First-principles data

Fe₄VHf₃ in P4/mmm by r²SCAN -> mean Bader charge (Hf) 1.25 e, mean Bader charge (V) 0.78 e, mean Bader charge (Fe) -1.14 e
Ti4CuSnC2 in P-6m2 by r²SCAN -> mean Bader charge (Ti) 1.50 e, mean Bader charge (Cu) -1.00 e, mean Bader charge (Sn) -0.87 e, mean Bader charge (C) -2.07 e
Sn₂Ni₂Ba in P4/nmm by r²SCAN -> mean Bader charge (Ba) 1.23 e, mean Bader charge (Ni) -0.48 e, mean Bader charge (Sn) -0.13 e
InAgF₄ in P2₁/c by r²SCAN -> mean Bader charge (Ag) 0.82 e, mean Bader charge (In) 2.20 e, mean Bader charge (F) -0.76 e
Mo2Co3Rh3 in Pm by r²SCAN -> mean Bader charge (Mo) 0.86 e, mean Bader charge (Co) 0.01 e, mean Bader charge (Rh) -0.59 e
NbPdAuZn in P4mm by r²SCAN -> mean Bader charge (Nb) 1.00 e, mean Bader charge (Pd) -0.71 e, mean Bader charge (Au) -0.74 e, mean Bader charge (Zn) 0.46 e
Li4Ba3Bi4 in Immm by r2SCAN+rVV10 -> mean Bader charge (Li) 0.86 e, mean Bader charge (Ba) 1.22 e, mean Bader charge (Bi) -1.78 e
MoRh in P4/mmm by r²SCAN -> mean Bader charge (Mo) 0.68 e, mean Bader charge (Rh) -0.68 e
C₅H₈O₃S₂ in P2₁/c by r2SCAN+rVV10 -> mean Bader charge (C) 0.42 e, mean Bader charge (H) 0.14 e, mean Bader charge (O) -1.21 e, mean Bader charge (S) 0.20 e
CeK₃F₇ in Cm by r²SCAN -> mean Bader charge (K) 0.90 e, mean Bader charge (Ce) 2.63 e, mean Bader charge (F) -0.76 e
Y3Ru2Ga3 in Cmcm by r²SCAN -> mean Bader charge (Y) 1.58 e, mean Bader charge (Ru) -1.34 e, mean Bader charge (Ga) -0.69 e
Cu₄EuCeSi₄ in P4/mmm by r²SCAN -> mean Bader charge (Ce) 1.50 e, mean Bader charge (Eu) 1.36 e, mean Bader charge (Cu) -0.28 e, mean Bader charge (Si) -0.43 e
Sc₅Ge₃C in P6₃/mcm by r²SCAN -> mean Bader charge (Sc) 1.56 e, mean Bader charge (Ge) -1.91 e, mean Bader charge (C) -2.06 e
Y₈CP₃Te₄ in R3̄m by r2SCAN+rVV10 -> mean Bader charge (Y) 1.76 e, mean Bader charge (C) -2.38 e, mean Bader charge (P) -2.05 e, mean Bader charge (Te) -1.39 e
C₁₃H₁₃ClN₄O₇ in P1̄ by r2SCAN+rVV10 -> mean Bader charge (C) 0.33 e, mean Bader charge (H) 0.20 e, mean Bader charge (O) -0.93 e, mean Bader charge (N) -0.91 e, mean Bader charge (Cl) 3.29 e
RuCdRbBr₆ in C2 by r2SCAN+rVV10 -> mean Bader charge (Rb) 0.86 e, mean Bader charge (Cd) 1.07 e, mean Bader charge (Ru) 0.97 e, mean Bader charge (Br) -0.48 e
Na2UTeO7 in Ama2 by r²SCAN -> mean Bader charge (Na) 0.90 e, mean Bader charge (U) 3.06 e, mean Bader charge (Te) 3.49 e, mean Bader charge (O) -1.19 e
Mn4Co8Ga3Ge in R-3m by r²SCAN -> mean Bader charge (Mn) 0.55 e, mean Bader charge (Co) -0.35 e, mean Bader charge (Ga) 0.21 e, mean Bader charge (Ge) -0.06 e
UCoS₃ in Pnma by r²SCAN -> mean Bader charge (Co) 0.75 e, mean Bader charge (U) 2.12 e, mean Bader charge (S) -0.96 e
Ga₂GeSe in I4̄2d by r²SCAN -> mean Bader charge (Ga) 0.61 e, mean Bader charge (Ge) -0.41 e, mean Bader charge (Se) -0.82 e
In₂Nb₂Ti₃ in C2/m by r²SCAN -> mean Bader charge (Ti) 0.86 e, mean Bader charge (Nb) -0.28 e, mean Bader charge (In) -1.01 e
ordered Cs₀.₅Rb₀.₅CdF₃ in P4/mmm by r²SCAN -> mean Bader charge (Cs) 0.92 e, mean Bader charge (Rb) 0.91 e, mean Bader charge (Cd) 1.49 e, mean Bader charge (F) -0.80 e
Hf₅CaN₆ in C2/m by r²SCAN -> mean Bader charge (Ca) 1.33 e, mean Bader charge (Hf) 2.11 e, mean Bader charge (N) -1.98 e
TiI3Br in P21/m by r2SCAN+rVV10 -> mean Bader charge (Ti) 1.71 e, mean Bader charge (I) -0.40 e, mean Bader charge (Br) -0.50 e